Formula & Space group & Case & Functional & Local magnetic moment on Cd [Bohr magnetons] \\
\hline
Ni (nickel) & Fm$\bar{3}$m, #225 & Cd impurity on the (100) surface, substitutional Cd on a step-edge Ni site of unreconstructed vicinal (9 $\bar{1}$ 1), 11.0 Å wide terraces, one Cd every 7.3 Å along the [011] step direction & RPBE on rescaled PBEsol geometries & 0.0 \\